Task: estimate the DFT (r2SCAN) result for a 2D form of plumbous oxide (on the lattice of SnO).
Answer: electron affinity (EA) 1.52 eV

Task: estimate the PBE+rVV10L result for a 2D form of In8Te2Se5S.
Answer: electron affinity (EA) 4.22 eV

Task: estimate the r²SCAN+D3(BJ) result for a 2D form of Sb2SSeI2 (-1.5% biaxial strain in its plane).
Answer: electron affinity (EA) 4.30 eV

Q: What does DFT (r2SCAN) give for a 2D form of MoSSe (-2% biaxial strain in its plane)?
A: The electron affinity (EA) is 3.96 eV.

Q: What does DFT-LDA give for a 2D form of ZrPbSe2Te (remark: doubtful)?
A: The electron affinity (EA) is 6.03 eV.

Q: What does HSE06@PBE give for a 2D form of zirconium disulphide?
A: The electron affinity (EA) is 4.80 eV.

Task: estimate the DFT (PBEsol) result for a 2D form of NiClI (+1% biaxial strain in its plane) (remark: doubtful).
Answer: electron affinity (EA) 5.88 eV

Task: estimate the DFT (PBE) result for a sheet of NbMo2ReS8.
Answer: electron affinity (EA) 4.47 eV

Q: What does LDA+SOC give for a sheet of MoW3S8?
A: The electron affinity (EA) is 4.18 eV.

Q: What does DFT (PBE) give for a 2D form of dibismuth tritelluride?
A: The electron affinity (EA) is 4.50 eV.

Task: estimate the HSE06@PBE result for a sheet of AlSe.
Answer: electron affinity (EA) 3.20 eV

Q: What does HSEsol give for a 2D form of SnZrHf4S12?
A: The electron affinity (EA) is 5.53 eV.

Task: estimate the DFT (r2SCAN) result for a sheet of MoSTe (remark: doubtful).
Answer: electron affinity (EA) 5.00 eV

Q: What does DFT (PBE) give for a 2D form of BeSiCSe (on the lattice of BeSiCTe) (remark: doubtful)?
A: The electron affinity (EA) is 4.46 eV.

Task: estimate the PBE+D3(BJ) result for a 2D form of HgCaCl4.
Answer: electron affinity (EA) 5.01 eV

Task: estimate the DFT (PBEsol) result for a 2D form of W2S3Se (remark: doubtful).
Answer: electron affinity (EA) 3.51 eV